Simulation summary

| compound | space group | functional | ΔE<sub>ads</sub> of undissociated CO<sub>2</sub> (relaxed and computed with an ML potential) [eV] |
|---|---|---|---|
| (010) Ni<sub>3</sub>Ga<sub>2</sub>Al surface | Cmmm | PET-MAD | -0.18 |